{"formula": "C2H6F3NOSi", "sg": "No. 14", "xc": "DFT-HSE06", "calculated band gap [eV]": 7.5}
{"formula": "Ca2CuRh3O8", "sg": "No. 8", "xc": "r²SCAN+U", "field gradient Vzz (Cu) [×10²¹ V/m²]": -4.89, "field gradient's asymmetry (Cu)": 0.61, "quadrupole coupling size (Cu) [MHz]": 26.0, "highest NQR line (Cu) [MHz]": 13.8}